compound; case; functional; remark; shortest bond length Hf-O [Å]; longest bond length Hf-O [Å]; bond length Hf-N (to the adsorbate) [Å]
hydroxyl-covered monoclinic HfO2(-111) with OH densities of 2.3 nm⁻² (terminal) and 2.3 nm⁻² (bridging); "surface Hf atom (bonded to 6 O, and to N of the adsorbate; 1.4 Å below the adsorbate-free surface's top heavy atom; one of 2 alike) beside reacted W(NtBu)2(NMe2)2 (turned into C12H31N4OW (with OH from the slab, on Hf and O)), adsorption density 0.57 nm⁻²"; r²SCAN+rVV10; other products may be lower; 2.05; 2.20; 2.38